DFT results

ZnGaInO₄ (space group P2/m), substitutional cobalt on the gallium site (Co(Ga)), Ga and Zn ordered in rows, charge 0, spin 2, about Cs symmetry, nucleus: Co with 5 O at 1.87 to 2.16 Å, part of the defect and with the most spin
functional: DFT-HSE06
remark: transition-metal guests' couplings missed their lab check; the orbital term is left out, and may be large
⁵⁹Co principal hyperfine coupling constant (smallest in magnitude): -71.1 MHz
cobalt-59 hyperfine coupling tensor eigenvalue with the second-largest absolute value: -177 MHz
largest-magnitude ⁵⁹Co principal HFCC A_ii: -229 MHz
⁵⁹Co isotropic HFC constant (core-electron contribution): -203 MHz

clean (111) facet of Cu, tetrakis(tert-butoxo)hafnium adsorbed on a full inhibitor layer of butylphosphonic acid (bound by BuPO3H2 → PC4H10O3* + ½ H2; 5.4 per nm²), 1.48 nm² cell
functional: r²SCAN+rVV10
shortest H···H distance between the molecule and an inhibitor: 2.22 Å
height of the precursor Hf atom above the topmost heavy atom of the undisturbed layer: 4.6 Å
q_Bader of the adsorbed molecule: 0.01 e

polar orthorhombic HfO₂ (space group 29) with cation-site In at 12.5% and compensating O vacancies on 3.12% of the O sublattice, stress-free, one quasi-random Hf28In4O62 cell, uniform polarization reversal with oxygen crossing the cation planes, through Pbcm
functional: DFT-PBEsol
remark: not checked against measurements
ferroelectric switching energy barrier: 154.1 meV per formula unit
energy of the polarization-reversed state with respect to the starting state, for a fixed dopant arrangement: 6.8 meV per formula unit
ferroelectric polarization P_s along c, half of the total reversal 2P_s: 68.9 μC/cm²

fluorinated α-Al2O3(0001), with 15.3 F per nm², ligand transfer F* + AlCl(CH3)2 → Cl* + AlF(CH3)2, which hands Cl to a top Al atom (originally bonded to 3 O and 3 F; already with 1 Cl in place of as many F), 1.37 nm² cell
functional: ωB97M-V//r²SCAN+rVV10
remark: not checked against measurements; a surface atom is also pulled from its site; the product has a lower form
net reaction energy including product desorption, relative to the separated reactants: 2.06 eV
product desorption energy: 1.59 eV

freestanding HfO₂ membrane with (001) faces and 6 cation layers, derived from the polar oIII polymorph (Pca2_1), polar axis c, with 4 H2O taken up on each face per 26 Å² cell, faces named by its polarization as cut
functional: r²SCAN+rVV10
remark: not checked against measurements; the film left that phase as it relaxed, and what it became depends on the search; some molecules are loosely bound and turn easily; sensitive to the arrangement of H
vacuum level difference between the polar faces (positive minus negative): -0.63 eV

Hf₀.₅Zr₀.₅O₂:Ge (Pca2₁, Ge on 18.8% of cation sites), stress-free, one quasi-random Hf13Zr13Ge6O64 cell, uniform polarization reversal with oxygen crossing the cation planes, through Pbcm
functional: DFT (LDA)
remark: not checked against measurements; the polar phase is strongly distorted
ferroelectric switching energy barrier: 168.4 meV per formula unit
energy of the polarization-reversed state with respect to the starting state, for a fixed dopant arrangement: -16.7 meV per formula unit
ferroelectric polarization P_s along c, half of the total reversal 2P_s: 93.6 μC/cm²

wurtzite GaN with Ca on 8.33% of the cation sites and Ti on 8.33% of the cation sites, (0001) film at +2% biaxial strain, one quasi-random Ga40Ca4Ti4N48 cell
functional: r²SCAN+rVV10
ECN of N: 3.8
mean bond length of nitrogen atoms: 1.971 Å

hydroxylated monoclinic ZrO₂ (1̄11) surface with a bridging OH density of 4.5 nm⁻², reaction [C2H5O]* + Ru(EtCp)2 → EtCp* + [C2H5O]Ru(EtCp) (Ru(EtCp)2 = bis(ethylcyclopentadienyl)ruthenium) at a full inhibitor layer of ethanol (bound by EtOH + OH* → C2H5O* + H2O; 4.5 per nm²), less one molecule per cell,, 1.33 nm² cell
functional: HSE06-D3(BJ)//r²SCAN+rVV10
remark: not checked against measurements; a higher saddle may lie on the way; from a constrained structure, not a true saddle; the constraint may raise the top
transition-state energy relative to the separated reactants: 3.11 eV
activation energy from the adsorbed state: 4.12 eV

a stack of Al2O3 on Si(001), interface 1, the upper (001) face of Si against Al2O3
functional: TASK
remark: one small model of the interface; the same calculation in HSE06 missed its lab check
valence band offset, E_VBM(Si) − E_VBM(a-Al₂O₃): 1.85 eV
height of the amorphous Al₂O₃ conduction band edge above that of Si: 3.27 eV

dication [Fe(C₃H₃O₄)(H₂O)₅]²⁺ in water, octahedral, sextet, ligand bound by 1 carboxyl O, protonated at carboxyl O; ligand, in any protonation state: malonate
functional: ωB97M-V/SMD//B3LYP-D4 with no outer waters
q_IAO(Fe): 1.97 e
intrinsic atomic orbital charge on the malonate ligand: -0.54 e
IAO charge per coordinated H2O (avg.): 0.12 e
intrinsic atomic orbital (IAO) charge of the most positive hydrogen: 0.452 e
spin density condensed to the iron atom: 4.37

PtSbS (space group P2₁3), r2SCAN structure
functional: PBEsol + Boltzmann transport with a constant mean free path
remark: the same calculation in r2SCAN missed its lab check; the mean Hall coefficient's sign depends on the scattering that is assumed
ordinary Hall coefficient for ω_cτ ≪ 1 at 295 K (R_H < 0 for electrons): 3.57 ×10⁻¹⁰ m³/C

La/Al co-doped SrTiO₃ perovskite (1 La replacing Sr and 1 Al replacing Ti per 4 f.u.), lowest arrangement found, (110) film clamped to the lattice of SrRuO3, space group P1
functional: r²SCAN+rVV10
remark: not checked against measurements; for one orientation of the dopants; its symmetry isn't settled
ECoN(La): 11.0
largest La displacement magnitude u_max from ideal positions: 0.09 Å
avg. bond distance for Ti: 1.956 Å
smallest nearest-neighbor distance around Ti: 1.928 Å
ECoN(Ti): 6
largest Ti displacement magnitude u_max from ideal positions: 0.03 Å

W (space group Im-3m), Te on W's site at the top of the slip by 1/2[1-11] on (110)
functional: RPBE on r²SCAN geometries
remark: not checked against measurements
E_seg at the site nearest the fault plane, negative for binding: -1.274 eV

zinc blende Si₀.₅Ge₀.₅ (space group F4̄3m), vacancy–vacancy defect pair (V(Si)–V(Ge)), an ordered alloy, charge +1, spin 1/2, about Cs symmetry, nucleus: Si with 3 Ge at 2.42 to 2.54 Å, 3.65 Å from the atom with the most spin, mean of 2 alike
functional: DFT-HSE06
remark: the isotropic part lacks core polarization
isotropic hyperfine interaction with the ²⁹Si nucleus: -31.8 MHz
anisotropic HF interaction constant b for ²⁹Si (defined by A∥ = a + 2b): -1.72 MHz

AbA BcB-stacked WS₂ bilayer at 0° twist, at -2% biaxial strain, sites lettered from the bottom, anions in capitals
functional: DFT (LDA)
remark: not checked against measurements
calculated energy band gap: 1.47 eV

gas-phase reaction Al(C2H5)2(dmap) → AlH(C2H5)(dmap) + C2H4, dmap: 1-dimethylamino-2-propoxide
functional: rev-vdW-DF2//PBE0-D3(BJ)
remark: the same calculation in ωB97M-V missed its lab check
ΔH_298K of reaction: 110.0 kJ/mol

CF₂⁻ formation by electron attachment to gas-phase COF₂ with loss of a neutral oxygen atom
functional: B2GP-PLYP-D3(BJ)//ωB97X-D3(BJ)
remark: not checked against measurements
minimum energy thermochemically required for the reaction at 0 K: 6.53 eV

Pt5Ga3 (space group Cmmm), r2SCAN structure, axes c < a < b
functional: LAK + Boltzmann transport with a constant mean free path
remark: the same calculation in r2SCAN missed its lab check; the lattice has imaginary phonons at 295 K in one or more functionals; so anisotropic that a polycrystal's value can lie far from the mean
single-band carrier concentration at 295 K from the absolute value of the mean R_H: 2.10 ×10²² cm⁻³
Hall mobility per nanometre of carrier mean free path (T = 295 K): 2.04 cm²/Vs

TaC (space group Fm3̄m), substitutional ruthenium on the carbon site (Ru(C))
functional: DFT-r2SCAN
Bader charge on Ru: -1.39 e
local magnetic moment on Ru: 0.0 Bohr magnetons
defect relaxation volume: 13.2 Å³
shortest ruthenium-tantalum distance: 2.42 Å

amorphous In-Ga-Zn-O (In:Ga:Zn = 2:1:2), Ga atom (neighbours O at 1.86, 1.89 and 1.90 Å; H at 1.53 Å; nearest metal In at 2.96 Å; 1.53 Å from the defect) at an O vacancy holding two H (charge 0; as two H on metals; the missing O was bonded to 3 In and 1 Ga; nearest metals Ga at 1.9 Å, In at 2.3 Å, In at 2.6 Å, In at 2.6 Å and Ga at 3.3 Å)
functional: HSE06 ΔSCF on r²SCAN geometries
remark: not checked against measurements; a learned potential made the glass
Ga 2p XPS binding energy shift vs. the mean over Ga atoms in the defect-free film: 0.19 eV

MoRh₂O₆ (space group P4₂/mnm), r2SCAN structure
functional: r²SCAN + Boltzmann transport with a constant mean free path
remark: not checked against measurements; it has a gap, or nearly one, in some functional, so may be no metal
transverse orbital magnetoresistance Δρ/ρ at Bλ = 100 T nm (averaged over three axes): 0.77 %
transverse orbital magnetoresistance Δρ/ρ at Bλ = 1000 T nm (averaged over three axes): 46 %
longitudinal orbital magnetoresistance Δρ/ρ at Bℓ = 100 T nm, averaged over three axes: 0.13 %
longitudinal orbital magnetoresistance Δρ/ρ at Bℓ = 1000 T nm, averaged over three axes: 4.8 %

HfN (space group Fm3̄m), substitutional cobalt on the nitrogen site (Co(N)), rich limits set by the pure elements or spontaneous vacancies, ignoring other compounds
functional: optB86b-vdW on r²SCAN geometries
remark: not checked against measurements
dissolution energy of Co from bulk Co (Hf-rich): 1.72 eV
dissolution energy of Co from bulk Co (N-rich): 3.37 eV

monolayer WS2 on a polar monolayer of α-In2Se3-type Al2Se3, 2×2 on √3×√3 cells, rotated by 30°, the polar layer strained to fit
functional: r²SCAN+rVV10
remark: not checked against measurements
biaxial strain of the α-In2Se3-type Al2Se3 layer: -2.24 %
magnitude of the electrostatic potential step across a lone α-In2Se3-type Al2Se3 layer on this lattice: 2.013 V
biaxial strain Δa/a_0 of the WS₂ sheet: 0.00 %

trimethylsilylated α-cristobalite SiO₂(101) (2.4 OSiMe3/nm², 2.4 OH/nm²), O atom (in a molecule with no bond to the surface; bonded to H and C; donating an H bond to O) of intact adsorbed HCOOH, coverage 0.61 per nm²
functional: PBEsol ΔSCF on r²SCAN+rVV10 geometries
remark: not checked against measurements; one of several forms of this termination; at best metastable, as a reacted form is lower
XPS chemical shift of O 1s vs. O bonded to H and C in the free HCOOH molecule: -1.94 eV